DFT results

formula & symmetry & system & functional & remark & result \\
\hline
LaMnGe & P4/nmm & neutral Mn vacancy, 24-atom cell & r²SCAN & doubtful: it relaxed to a cell whose proportions differ from the given one's by over 8% & average DOS within approximately ±0.4 eV of the Fermi level 0.586 states/eV per atom; near-E_F spin polarization -39.24 %; total magnetization of the cell 27.72 μ_B; largest single-site spin moment (m_max) 4.110 μ_B \\
Pt2MnSe6 & C2/m, monoclinic & 2D sheet, 1L & r2SCAN+rVV10 & - & VBM depth below vacuum 5.67 eV \\
MoK2OF5 & I4mm, tetragonal & - & LDA & - & net spin moment 0.11 μB/atom \\
Ni2PdPtFe6(1 1 0) slab & P4mm, tetragonal & 5.6 Å thick & HSE06 & - & calculated bandgap energy 0.00 eV \\
Ga8Co2Mn(1 1 0) slab & Cmmm, orthorhombic & 6.4 Å thick & HSE06 & - & net spin moment 0.58 μB/atom \\
V2WNb3C6 & Pm, monoclinic & neutral vanadium vacancy defect (site 1 of 2), 24-site supercell & HSE06 & - & average DOS within approximately ±0.4 eV of the Fermi level 0.289 states/eV per atom \\
CuScOS(1 0 0) slab & P4/nmm, tetragonal & 7.2 Å thick & PBEsol & doubtful: the cells may differ in a second way, such as a distortion that only some of them made, so their differences needn't come from the stated change & γ_surf 0.84 J m⁻² \\
Cu2NbZr3(1 0 1) slab & P4/mmm, tetragonal & 9.3 Å thick & WC & - & WF 3.72 eV \\